Calculated properties

With HSE06, we obtain for tetragonal Cu4TiS4 (I-42m, No. 121) a formation energy of -0.76 eV/atom.
Calculations on monoclinic Na6Bi2O (C2/c, No. 15) with r2SCAN+rVV10 yield a formation energy of -0.74 eV/atom.
With r2SCAN+rVV10, we obtain for orthorhombic Mg2VN3 (Cmc21, No. 36) a formation energy of -1.21 eV/atom.
Calculations on monoclinic Be2GaGe2N5 (P21, No. 4) with r²SCAN yield a formation energy of -0.73 eV/atom.
With r²SCAN, we obtain for Sr2ZrTiO6 (P21/c) a formation energy of -3.51 eV/atom.
With r²SCAN, we obtain for BaCa8Y4Hf16Cu6Te12Se (P4/mmm) a formation energy of -1.02 eV/atom.
Calculations on orthorhombic Ru2NbO6 (Pmmn, No. 59) with r²SCAN yield a formation energy of -1.78 eV/atom.
With HSE06, we obtain for rhombohedral Ca6La14BeSn7O42 (R3, No. 146) a formation energy of -2.87 eV/atom.
Calculations on monoclinic UTaO5 (C2/c, No. 15) with r2SCAN+U yield a formation energy of -3.36 eV/atom.
Calculations on monoclinic CaLaAl3O7 (P21, No. 4) with r²SCAN yield a formation energy of -3.44 eV/atom.
With r2SCAN+rVV10, we obtain for monoclinic SmAgTe2 (P21/c, No. 14) a formation energy of -1.09 eV/atom.
Calculations on hexagonal Sc3Mn3Al7Si5 (P63/mmc, No. 194) with r²SCAN yield a formation energy of -0.46 eV/atom.
Calculations on orthorhombic Cs4RbTh10Ga24 (Pmma, No. 51) with r2SCAN+rVV10 yield a formation energy of -0.59 eV/atom.
Calculations on monoclinic CrSnF7 (P21/c, No. 14) with r²SCAN yield a formation energy of -2.81 eV/atom.
With r²SCAN, we obtain for hexagonal Hf11Nb5N16 (P-6m2, No. 187) a formation energy of -1.69 eV/atom.
Calculations on orthorhombic lanthanum rhodate (Pbcm, No. 57) with HSE06 yield a formation energy of -2.29 eV/atom.
Calculations on orthorhombic sulfur trioxide (P212121, No. 19) with SCAN yield a formation energy of -1.15 eV/atom. When SO3 (β, P21/c) is measured, the formation enthalpy is -105.92 kcal/mol (298 K).
Calculations on cubic Ti3Cd (Pm-3n, No. 223) with r²SCAN yield a formation energy of 0.01 eV/atom.
Calculations on Cs2SnTeS4 (I4/mcm) with r2SCAN+rVV10 yield a formation energy of -0.85 eV/atom.
Calculations on monoclinic NaLi2NbSi4O12 (C2, No. 5) with r²SCAN yield a formation energy of -2.85 eV/atom.
Calculations on orthorhombic BaSrBiInS5 (Cmc21, No. 36) with r2SCAN+rVV10 yield a formation energy of -1.49 eV/atom.
With r²SCAN, we obtain for LaZn3As3 (R-3) a formation energy of -0.72 eV/atom.
Calculations on Ag2BiCuAl4O12 (Immm) with r²SCAN yield a formation energy of -1.91 eV/atom.
Calculations on trigonal Li7Au2 (P-3m1, No. 164) with r²SCAN yield a formation energy of -0.35 eV/atom.